Calculated properties

formula & symmetry & system & method & result \\
\hline
MgZnTe$_{2}$ & Pmc2$_{1}$ & -1.2% isotropic strain within the (100) plane & r2SCAN & longest Mg bond length in the first coordination shell 2.782 Å; relative change in the (100) interplanar spacing 1.085 % \\
MgCdSSe & Pmm2 & -0.8% isotropic strain within the (010) plane & r2SCAN & longest Mg bond length in the first coordination shell 2.554 Å; relative change in the (010) interplanar spacing 0.787 % \\
MgCu2SiSe4 & Pmn21 & +1.2% uniaxial strain along [010] & r2SCAN & longest Mg bond length in the first coordination shell 2.606 Å; average Poisson strain -0.366 % \\
dimagnesium silicate & Cmc2$_{1}$ & - & r2SCAN & longest Mg bond length in the first coordination shell 2.119 Å \\